According to r²SCAN, gallium nitride (GaN) (space group P6_3mc) (wurtzite phase, sheared on the (0001) plane in the [1-100] direction at a fixed pressure of −2 GPa, remaining stresses relaxed, stress and strain measured from the hydrostatically loaded crystal) has a d(Ga–N) of the most stretched bond at shear strain γ = 35% of 2.133 Å and a d(Ga–N) of the most stretched bond at shear strain γ = 35.9% of 2.168 Å.